Calculated properties

- formerly bare NbN(100) after exchanging 5.2 N per nm² for Cl at 3 Cl per N, 0.78 nm² cell: r²SCAN+rVV10 (remark: a rebuilt layer, which a real surface needn't reach; from a provisional projection; the slab may be too thin) Cl-Nb ICOHP (avg.), added Cl attached to 2 Nb -3.33 eV, ⟨ICOBI⟩(Cl–Nb), added Cl, CN_Nb = 2 0.50